{"formula": "aluminium antimonide", "sg": "F-43m", "case": "perfect dislocation with an angle of 60° between Burgers vector and line direction, Burgers vector 1/2⟨110⟩, line along ⟨110⟩, glide plane (111), core structure: glide set, with a 5/7 ring and a single period, dipole array with cores 21 Å apart", "xc": "HSE06 on r2SCAN geometries", "remark": "not checked against measurements", "line energy (core and elastic parts, mean of the Al and Sb cores) [eV/Å]": 0.819}
{"formula": "InP", "sg": "F-43m", "case": "Lomer edge dislocation, Burgers vector 1/2⟨110⟩, line along ⟨110⟩, glide plane (001), core structure: 5/7 ring, dipole array with cores 21 Å apart", "xc": "dielectric-dependent r2SCAN hybrid on r2SCAN geometries", "remark": "not checked against measurements; the crystal between the cell's cores is strongly sheared", "line energy (core and elastic parts, mean of the In and P cores) [eV/Å]": 0.979}
{"formula": "gallium(III) phosphide", "sg": "F-43m", "case": "Shockley partial with its Burgers vector at 30° to the dislocation line, Burgers vector 1/6⟨112⟩, line along ⟨110⟩, glide plane (111), core structure: glide set, with its core atoms paired along the line, dipole array with cores 19 Å apart", "xc": "dielectric-dependent r2SCAN hybrid on r2SCAN geometries", "remark": "not checked against measurements", "line energy (core, elastic and stacking fault parts, mean of the Ga and P cores) [eV/Å]": 0.464}
{"formula": "Si", "sg": "Fd-3m", "case": "Frank partial of vacancy type, Burgers vector 1/3⟨111⟩, line along ⟨110⟩, fault plane (111), lowest core structure found, dipole array with cores 16 Å apart", "xc": "dielectric-dependent r2SCAN hybrid on r2SCAN geometries", "remark": "not checked against measurements; a split core, whose energy depends on the cell", "line energy (core, elastic and stacking fault parts, mean of two unlike cores) [eV/Å]": 1.025}